DFT results

According to PBEsol, Fe (#229) (in shear on (112) along [-1-11], other stresses relaxed) has a volume change (at 19% shear strain) of 1.5 %, a volume change (at 21% shear strain) of 1.7 % and a volume change (at 24.5% shear strain) of 2.1 %. According to r2SCAN, an O atom (bonded to 1 In, 1 Ga and 2 Zn; 3.39 Å from the defect) at an O vacancy holding two H (charge +2; as one H on metal and a hydroxyl; the missing O was bonded to 1 In and 2 Ga; nearest metals Ga at 1.9 Å, Ga at 2.1 Å, In at 2.3 Å, Zn at 2.9 Å and Zn at 3.1 Å) in amorphous InGaZnO4 (remark: such values missed their lab check; a learned potential made the glass; includes a lasting rearrangement of the glass) has a quadrupole coupling C_Q of ¹⁷O of -1.84 MHz and a field-gradient asymmetry η of 0.31. According to detailed balance with unit sticking on optB88-vdW//rev-vdW-DF2, Co(0001) with adsorbed BHCl$_2$ (remark: the same calculation in rev-vdW-DF2 missed its lab check on binding energies) has a log10 of the desorption rate constant in s⁻¹ (200 °C) of 0.7, a log10 of the desorption rate constant in s⁻¹ (300 °C) of 3.5 and a log10 of the desorption rate constant in s⁻¹ (400 °C) of 5.4. According to CCSD(T)//ωB97X-D3(BJ), the gas-phase dissociative ionization e⁻ + InH2(tBu) → InH(tBu) + H⁺ + 2 e⁻ (remark: not checked against measurements) has a thermochemical threshold energy at 0 K of 16.55 eV. At the PBEsol on r²SCAN+rVV10 geometries level, N substituting for O at the 180° domain wall on (010) in ferroelectric orthorhombic (Pca2_1) Hf$_{0.5}$Zr$_{0.5}$O$_2$ (with the tetragonal pattern kept and the polar layers in register, cations ordered in planes that alternate along c, at +1% biaxial strain across the polar axis, charge -1, defect at (0.25, 0.75, 0.25) of the non-polar parent's cell, 3-fold O site, one defect per 53 Å² of wall) (remark: not checked against measurements; uncorrected for its images' field, which can attract the wall) shows a size of its energy difference between the two domains of 0.015 eV. According to harmonic transition-state theory on r²SCAN+rVV10//rev-vdW-DF2, the reaction of adsorbed H$_2$O with adsorbed O to form 2 adsorbed OH on the Al/Ni-terminated (110) surface of NiAl (remark: the same calculation in rev-vdW-DF2 missed its lab check on barriers) has a log10 of the forward rate constant in s⁻¹ (200 °C, per site at unit coverages) of 10.0, a log10 of the forward rate constant in s⁻¹ (300 °C, per site at unit coverages) of 10.3, a log10 of the forward rate constant in s⁻¹ (400 °C, per site at unit coverages) of 10.6 and a log10 of the backward rate constant in s⁻¹ (300 °C, per site at unit coverages) of 8.8. According to rev-vdW-DF2, an adlayer of SiH3 on Si-terminated NiSi2(111) (1.15 nm² cell) has a work function (5.2 per nm²) of 4.68 eV, a mean Bader charge per adsorbate (5.2 per nm²) of 0.08 e, a work function (6.1 per nm²) of 4.69 eV, a mean Bader charge per adsorbate (6.1 per nm²) of 0.07 e, a work function (6.9 per nm²) of 4.69 eV and a mean Bader charge per adsorbate (6.9 per nm²) of 0.07 e. At the PBE0-D3(BJ)/SMD//B3LYP-D4 with no outer waters level, the aqueous conversion of [Cu(H3SiO4)2(H2O)4] (octahedral, doublet, ligand bound by 2 O, protonated at O ×6) to [Cu(H3SiO4)2(H2O)3] (square pyramidal, doublet, ligand bound by 2 O, protonated at O ×6) (balanced by liquid water; ligand, in any protonation state: silicate) (remark: not checked against measurements) shows a standard Gibbs energy change at 25 °C of -13.7 kJ/mol. At the ωB97M-V//ωB97X-D3(BJ) level, gaseous Hf(NH2)(NMe2)3 (name: amidotris(dimethylamido)hafnium) shows a change in the cation's energy on relaxing from the neutral's geometry of -0.66 eV. According to r²SCAN+rVV10, the reaction O-H* + HfCp2Me2 → O-Hf(C5H5)Me2* + CpH (HfCp2Me2 = bis(cyclopentadienyl)dimethylhafnium) at a full inhibitor layer of acetic acid (bound by AcOH + OH* → C2H3O2* + H2O; 6.7 per nm²), less one molecule per cell, on amorphous HfO$_2$ with 6.7 OH per 100 Å² of surface (1.19 nm² cell) (remark: not checked against measurements; a surface atom is drawn up, over an unknown barrier; one patch of a glass that a learned potential made) has a reaction energy (from the separated reactants to the adsorbed products) of -0.48 eV and a reaction energy (from the separated reactants to the separated products) of -0.14 eV. According to scalar-relativistic r²SCAN, an isolated pair of neutral C and Te atoms (lowest electronic state found, head-on collision, by centre-of-mass energy) (remark: not checked against measurements) has a distance of closest approach (at 1000 eV) of 0.4337 Å and a distance of closest approach (at 3000 eV) of 0.2746 Å. According to LDA, wurtzite AlN alloyed with Mg and V at 33.3% and 16.7% of the cation sites, respectively (stress-free, one quasi-random Al24Mg16V8N48 cell) (remark: the same calculation in r2SCAN+rVV10 missed its lab check; the gap is narrow, which makes responses unsure; functionals disagree widely) has an electromechanical coupling kt² of 25.6 %. According to DD-PBE0 on HSE06 geometries, Mg on Sn's site in rutile SnO2 (P42/mnm) (charge +1, spin 3/2, about Cs symmetry, nucleus: Sn with 6 O at 2.06 to 2.10 Å, 4.26 Å from the atom with the most spin, mean of 2 alike) (remark: a lower, rearranged state exists; the ground state is unsure) has a net spin on the atom (in its Voronoi cell) of 0.000 electrons. At the HSE06 level, a vacancy on the N sublattice next to F at the O position in Si$_2$N$_2$O (#36) (charge -1, spin 1/2, about C1 symmetry, nucleus: Si with 3 N at 1.75 to 1.77 Å and 1 Si at 2.51 Å, 2.51 Å from the atom with the most spin) shows a net spin on the atom (in its Voronoi cell) of 0.183 electrons, a net s spin on the atom (in its PAW sphere) of 0.056 electrons, a net p spin on the atom (in its PAW sphere) of 0.063 electrons and a net d spin on the atom (in its PAW sphere) of 0.003 electrons. At the scalar-relativistic LDA level, an isolated pair of neutral Ar and Cs atoms (lowest electronic state found, relative to the separate atoms) (remark: not checked against measurements) shows an interaction energy (0.6 Å apart) of 995.5 eV, an interaction energy (0.7 Å apart) of 604.3 eV, an interaction energy (0.8 Å apart) of 394.5 eV, an interaction energy (0.9 Å apart) of 268.4 eV, an interaction energy (1 Å apart) of 187.4 eV and an interaction energy (1.1 Å apart) of 131.8 eV. At the LC-ωPBE-D3(BJ)/SMD//B3LYP-D4 level, the aqueous cleavage of the Si-O bond of Si(NH2)3-OSiH3 (a cluster model of silicon oxynitride) by F⁻ (3 further explicit waters, etchant at 1 mol/L, associative path) (remark: this method missed its lab check; the change with temperature is unreliable) shows a log10 of the Eyring rate per bond in s⁻¹ (80 °C, 1 mol/L of etchant) of -0.2.